Simulation summary

Task: estimate the r2SCAN result for an O atom (bonded to 2 In, 1 Ga and 1 Zn; 2.91 Å from the defect) at interstitial H (charge -1; as H on metal; nearest metals Ga at 1.6 Å, Ga at 2.1 Å, Zn at 3.3 Å, In at 3.3 Å and Ga at 3.3 Å) in InGaZnO<sub>4</sub> in the amorphous phase (remark: not checked against measurements; a learned potential made the glass; usually not the lowest form at this charge; without the cell's charged background, about 0.2 eV higher per unit of positive charge; with the core hole its sign may differ).
Answer: ΔE<sub>B</sub>(O 1s, initial state) with respect to the pristine-film O average 0.29 eV and initial-state O 1s core-level shift (CLS) from the same atom's binding energy in the pristine structure -0.08 eV